Simulation summary

monoclinic C₃H₅N₉O₄ (space group P2₁/m) by r²SCAN+rVV10 -> nearest neighbours (H–O) 0.97 Å, nearest neighbours (H–N) 1.02 Å, nearest neighbours (O–N) 1.24 Å, nearest neighbours (N–N) 1.29 Å, nearest neighbours (C–N) 1.30 Å
monoclinic BaTa₁₂S₁₆ (space group Cm) by r2SCAN meta-GGA -> nearest neighbours (Ta–S) 2.45 Å, nearest neighbours (Ba–S) 3.13 Å